MgCdPN3 (space group Cc) by HSEsol => magnetization M 0.0 μB/atom
francium sodium actinium chloride Fr2NaAcCl6 (space group P-3m1) by hybrid DFT (HSE06) => magnetization M 0.0 μB/atom
scandium aluminum silicide ScAlSi (space group Cmmm) by DFT (r2SCAN) => magnetization M 0.0 μB/atom
iron osmium oxide FeOsO4 (space group C2/m) by r2SCAN+U => magnetization M 0.0 μB/atom